Relaxed structures from a DFT study of gaseous Cr(CO)4(NMe3); name: tetracarbonyl(trimethylamine)chromium

They can include metastable forms and fragments. An ion may have rearranged or come apart. Learned potentials proposed many of the starting structures.

The neutral form of Cr(CO)4(NMe3) (7 C, 1 Cr, 9 H, 1 N and 4 O atoms, singlet), relaxed in ωB97X-D3(BJ):
22
pbc="F F F"
Cr 0.078 -0.882 -0.923
C 1.24 -2.029 0.042
O 1.886 -2.83 0.551
C -1.298 -1.985 -0.442
O -2.175 -2.657 -0.108
C 0.51 -1.914 -2.393
O 0.778 -2.559 -3.31
C -1.135 0.002 -2.081
O -1.899 0.411 -2.834
C 0.422 0.242 1.929
N 0.084 0.691 0.568
C 1.181 1.501 0.015
C -1.157 1.482 0.628
H 0.472 1.1 2.625
H 1.391 -0.27 1.927
H -0.346 -0.462 2.279
H 2.091 0.885 -0.055
H 0.906 1.855 -0.991
H 1.404 2.38 0.646
H -1.06 2.311 1.355
H -1.386 1.9 -0.359
H -1.987 0.83 0.934

The cation of Cr(CO)4(NMe3) (7 C, 1 Cr, 9 H, 1 N and 4 O atoms, charge +1, quartet), relaxed in ωB97X-D3(BJ):
22
pbc="F F F"
Cr 1.183 -0.114 -0.828
C 1.95 1.728 -0.536
O 2.372 2.762 -0.368
C 0.49 0.535 -2.608
O 0.101 0.899 -3.604
C 1.036 -1.996 -1.545
O 0.954 -3.048 -1.947
C 2.526 -0.813 0.505
O 3.277 -1.207 1.251
C -0.228 0.372 1.818
N -0.612 0.052 0.425
C -1.361 -1.225 0.414
C -1.488 1.129 -0.088
H 0.388 -0.437 2.235
H 0.342 1.311 1.846
H -1.124 0.488 2.452
H -1.67 -1.468 -0.612
H -0.727 -2.033 0.804
H -2.265 -1.153 1.044
H -2.379 1.245 0.553
H -1.823 0.888 -1.106
H -0.942 2.083 -0.104

The anion of Cr(CO)4(NMe3) (7 C, 1 Cr, 9 H, 1 N and 4 O atoms, charge -1, doublet), relaxed in ωB97X-D3(BJ):
22
pbc="F F F"
Cr -0.02 -0.983 -0.954
C 1.307 -2.002 -0.125
O 2.104 -2.73 0.331
C -1.498 -1.734 -0.231
O -2.457 -2.231 0.23
C 0.05 -2.238 -2.266
O 0.084 -3.054 -3.105
C -0.808 0.105 -2.251
O -1.331 0.693 -3.12
C 0.323 0.155 1.891
N 0.148 0.692 0.538
C 1.317 1.494 0.166
C -1.058 1.525 0.509
H 0.386 0.973 2.64
H 1.239 -0.447 1.937
H -0.527 -0.498 2.134
H 2.211 0.856 0.174
H 1.182 1.877 -0.855
H 1.464 2.346 0.864
H -0.995 2.344 1.257
H -1.186 1.958 -0.49
H -1.935 0.9 0.725

The neutral form of Cr(CO)3(NMe3) (6 C, 1 Cr, 9 H, 1 N and 3 O atoms, singlet), relaxed in ωB97X-D3(BJ):
20
pbc="F F F"
Cr 0.366 0.802 -0.721
C -0.293 0.504 -2.392
O -0.736 0.333 -3.448
C -0.695 2.279 -0.626
O -1.386 3.207 -0.592
C 1.728 1.812 -1.424
O 2.592 2.446 -1.861
C 0.347 0.19 1.621
N -0.26 -0.639 0.582
C -1.515 -1.287 0.943
C 0.735 -1.497 -0.059
H -0.427 0.738 2.17
H 0.976 -0.391 2.318
H 1.038 0.958 1.164
H -1.937 -1.766 0.049
H -1.376 -2.045 1.735
H -2.223 -0.522 1.288
H 0.247 -2.195 -0.749
H 1.46 -0.881 -0.667
H 1.357 -2.047 0.669

The cation of Cr(CO)3(NMe3) (6 C, 1 Cr, 9 H, 1 N and 3 O atoms, charge +1, sextet), relaxed in ωB97X-D3(BJ):
20
pbc="F F F"
Cr -0.132 1.129 -0.987
C -1.152 0.415 -2.737
O -1.684 0.053 -3.661
C -1.241 2.715 -0.059
O -1.818 3.553 0.422
C 1.827 1.823 -1.532
O 2.846 2.196 -1.83
C 0.576 0.016 1.726
N 0.057 -0.511 0.446
C -1.268 -1.126 0.664
C 0.992 -1.523 -0.089
H -0.121 0.762 2.133
H 0.695 -0.794 2.468
H 1.555 0.49 1.566
H -1.654 -1.526 -0.285
H -1.206 -1.952 1.394
H -1.972 -0.373 1.047
H 0.619 -1.905 -1.05
H 1.983 -1.071 -0.244
H 1.1 -2.371 0.61

The anion of Cr(CO)3(NMe3) (6 C, 1 Cr, 9 H, 1 N and 3 O atoms, charge -1, doublet), relaxed in ωB97X-D3(BJ):
20
pbc="F F F"
Cr -0.342 1.135 -0.764
C -1.238 2.636 -1.252
O -1.743 3.62 -1.662
C 1.271 1.87 -1.024
O 2.339 2.354 -1.183
C -0.188 0.481 -2.426
O -0.096 0.057 -3.527
C 0.164 -0.031 1.955
N -0.058 -0.542 0.601
C -1.277 -1.351 0.543
C 1.098 -1.331 0.161
H -0.701 0.573 2.263
H 0.317 -0.86 2.68
H 1.051 0.618 1.954
H -1.442 -1.679 -0.494
H -1.205 -2.244 1.201
H -2.136 -0.738 0.853
H 0.931 -1.673 -0.868
H 1.991 -0.692 0.16
H 1.261 -2.205 0.83
